* Na5SbS4I2 [Amm2]: r²SCAN+rVV10 mass density 2.98 g/cm^3, energy relative to the most stable decomposition products 54 meV atom⁻¹, energy of cohesion 3.04 eV atom⁻¹
* orthorhombic PtBr2F [No. 71]: optB86b-vdW mass density 6.97 g/cm^3, energy relative to the most stable decomposition products 67 meV atom⁻¹, total density of states (TDOS) at EF 0.33 per eV per atom
* orthorhombic TaCaNaS4 [No. 62]: r²SCAN+rVV10 mass density 3.41 g/cm^3, energy relative to the most stable decomposition products 26 meV atom⁻¹, energy of cohesion 4.98 eV atom⁻¹
* Ra3Ba [P63/mmc]: DFT (r2SCAN) mass density 4.74 g/cm^3
* orthorhombic Tl2SiP2 [No. 72]: r²SCAN+rVV10 mass density 6.64 g/cm^3, energy relative to the most stable decomposition products 87 meV atom⁻¹, energy of cohesion 3.34 eV atom⁻¹, total density of states (TDOS) at EF 0.17 per eV per atom
* tetragonal TiCaLi2O4 [No. 121]: DFT (PBE) mass density 2.97 g/cm^3, energy relative to the most stable decomposition products 2 meV atom⁻¹, energy of cohesion 5.58 eV atom⁻¹
* trigonal NiLi2F6 [No. 162]: r²SCAN+U mass density 3.66 g/cm^3, energy relative to the most stable decomposition products 46 meV atom⁻¹
* hexagonal Ra3CoC3N3 [No. 176]: DFT (r2SCAN) mass density 6.11 g/cm^3, energy relative to the most stable decomposition products -90 meV atom⁻¹, energy of cohesion 5.25 eV atom⁻¹